Calculated properties

Formula; Symmetry; System; Method; Remark; Highest phonon wavenumber at q = 0 (without LO–TO splitting) [cm⁻¹]
Ta5Al2C3; R-3m; -; PET-OMat-S (machine-learned potential); without LO-TO splitting; 650
Mo5CoPd3Pt; Pmm2; -; MACE-MPA-0 (machine-learned potential); without LO-TO splitting; 210
triclinic C₃₈H₄₀Cl₆N₆O₂S₂; P-1; at 0.5 GPa; r2SCAN+D3(BJ); without LO-TO splitting; 3197
tetragonal SnAlAgO₄; I-4; -; MACE-MPA-0 (machine-learned potential); without LO-TO splitting; 793
trigonal Al₆As₅Sb; P3m1; -; MACE-MPA-0+D3(BJ) (machine-learned potential); without LO-TO splitting; 376
tetragonal ZnRuMn₂C; P4/mmm; -; PBEsol; "not the ground state; without LO-TO splitting"; 706
HfMnIrSn; F-43m; -; PBEsol; without LO-TO splitting; 227
rhombohedral GaVO₃; R3c; -; MACE-MPA-0 (machine-learned potential); without LO-TO splitting; 717
YMnPdGe2; I-4m2; -; PET-OMat-S (machine-learned potential); without LO-TO splitting; 247
tetragonal VNa₂AgSe₄; I-42m; -; PET-OMat-S+D3(BJ) (machine-learned potential); without LO-TO splitting; 342
tetragonal Fe₂USi₂; I4/mmm; biaxially strained by +1.5% in the (001) plane; SevenNet-l3i5 (machine-learned potential); without LO-TO splitting; 418
tetragonal GaHg₂AgTe₄; I-4; -; PBEsol; without LO-TO splitting; 199